Computed values

Crystal & Space group & Case & Method & Remark & Result \\
\hline
Al$_{4}$Co$_{8}$Nb$_{3}$Ti & Pm$\bar{3}$m & - & rSCAN & - & net moment 0.4 μB per atom \\
InLa$_{3}$Ru & P6$_{3}$/mmc & (10$\bar{1}$0) surface, 19.5 Å film & r2SCAN meta-GGA & - & surface energy 0.6 J/m² \\
AgDySn & P6$_{3}$mc & - & DFT (PBEsol) & doubtful: the run may have ended in a false, metastable or unconverged electronic or spin state & net moment 1.6 μB per atom \\
B$_{2}$C$_{2}$Lu & P4/mbm & N$_{C}$ defect, 25% N & r2SCAN meta-GGA & - & lattice constant a 5.257 Å; lattice constant c 3.477 Å; mean distance from the doped site to its 3 nearest neighbours 1.532 Å; change in volume per atom -1.191 % \\